Simulation summary

Within DFT (LDA), Co6PdPtSi8 (space group R3) (remark: doubtful: it includes the strain energy of another functional's geometry) is found to have an energy of mixing ΔE_mix (reference states: Co3PdSi4 and Co3PtSi4, both in space group R3) of -0.597 meV atom⁻¹.